Computed values

TiPtAu (P4/nmm), (110)-oriented surface, 9.5 Å thick film by PET-OMat-S (machine-learned potential) => specific surface energy 1.3 J/m^2
Ti5Ru4Rh (P4/mmm), (101)-oriented surface, 12.0 Å thick film by PBEsol => specific surface energy 3.0 J/m^2
TiNiSi-type TiPtGe, (010)-oriented surface, 3.9 Å thick film by MS-PBEl (remark: doubtful: it includes the strain energy of another functional's geometry) => specific surface energy 1.8 J/m^2
Ta5Mo2 (R-3m), (0001)-oriented surface, 13.0 Å thick film by EAM (force field) => specific surface energy 2.8 J/m^2